Computed values

hybrid DFT (HSE06) gives a Fe substitutional on Bi in Bi2O2Te in I4/mmm (substitution level 1/10) a near-Fermi-level density of states (DOS, window half-width ≈ 0.4 eV) of 0.134 states/eV per atom, a spin polarization near the Fermi level of -0.72 %, a net μ_spin per cell of 3.978 μB and a maximum local spin moment of 3.555 μB.

DFT (PBEsol) gives the (100) surface of Ca2Mg5Y in I4/mmm (film thickness 8.0 Å) a work function φ of 3.4 eV.

PET-MAD-S 1.6 (machine-learned potential) gives a neutral missing Te atom (site 1 of 2) in ordered ZnS0.25Se0.25Te0.5 in I-4 (pure-element reservoirs, 32-atom supercell) a defect formation enthalpy ΔH_f of 3.4 eV.

DFT (r2SCAN) predicts that a (11-20) film of Co3Cu (about 7 Å thick ({110} on the underlying cubic axes), with Ag for the outermost Cu) has a near-Fermi-level density of states (DOS, window half-width ≈ 0.2 eV) of 0.742 states/eV per atom, a spin polarization near the Fermi level of -55.93 % and a maximum local spin moment of 2.063 μB.